First-principles data

Calculations on TaRhAl$_{5}$ in #123 (lattice fixed to that of ZrRhAl$_{5}$) with PBEsol yield a theoretical band gap of 0.00 eV.
Calculations on ordered Sn$_{0.5}$Ge$_{0.5}$ in #12 (biaxially strained by -0.8% in the (001) plane) with PET-MAD-S 1.6 (machine-learned potential) yield a volume per atom of 28.7 Å3/atom.
With r²SCAN, we obtain for Ag$_{2}$HgGeSe$_{4}$ in #31 an a-axis lattice constant of 8.243 angstrom, a length of lattice vector b of 7.372 angstrom, a cell parameter along the c axis of 6.993 angstrom, a mass density of 6.290 g cm⁻³ and a nearest-neighbor distance averaged over all atoms of 2.472 angstrom.
Calculations on Ni$_{2}$Au in #164 with PET-OMat-S (machine-learned potential) yield a volume per atom of 13.5 Å3/atom.
With LDA, we obtain for Sc$_{5}$P$_{4}$S in #139 (pressurized to 3 GPa) an electronic DOS in a window of about ±0.2 eV centered on the Fermi energy of 0.206 states/eV per atom.
Calculations on Ta2Zn in Fmmm (+2% uniaxial strain along [010], other dimensions held) with LDA yield an electronic DOS in a window of about ±0.2 eV centered on the Fermi energy of 0.824 states/eV per atom and an average v$_{F}$ of 4.345 10⁵ m/s.
Calculations on stannite Cu2ZnSiS4 in I-42m with PET-OMat-S (machine-learned potential) yield a lowest optical phonon frequency at Γ (imaginary shown as negative) of 80.34 1/cm.
With SevenNet-l3i5+D3(BJ) (machine-learned potential), we obtain for MgHgZnTe$_{3}$ in #44 a lowest optical phonon frequency at Γ (imaginary shown as negative) of 23.09 1/cm.
With MACE-MPA-0 (machine-learned potential), we obtain for TiNi$_{6}$Bi in #123 a shear modulus (VRH average) of 74.98 GPa, a polycrystalline Young's modulus (Hill) of 194.4 GPa, a stiffness matrix element C11 of 267.4 GPa, a stiffness matrix element C12 of 120.3 GPa, a stiffness matrix element C13 of 111.2 GPa and a stiffness matrix element C33 of 219.0 GPa.
With DD-PBE0, we obtain for HfAl$_{2}$F$_{8}$ in #12 a theoretical band gap of 5.77 eV.
Calculations on MgPb$_{3}$Se$_{4}$ in #215 with evGW0@r2SCAN yield a theoretical smallest direct gap of 1.612 eV.
Calculations on Zr12AlGaO2 in R-3 (+1% biaxial strain in the (0001) plane) with r²SCAN yield an electronic DOS in a window of about ±0.4 eV centered on the Fermi energy of 0.806 states/eV per atom, an E$_{strain}$ of 2.356 meV/atom and a direction-averaged in-plane stress σ$_{ip}$ (positive for tension) of 2.018 GPa.